Calculated properties

* ZnPdCaSi2 [No. 119]: DFT (r2SCAN) bulk modulus B0 101 GPa
* Ga3Bi2La3O12 [No. 230]: DFT (r2SCAN) bulk modulus B0 135 GPa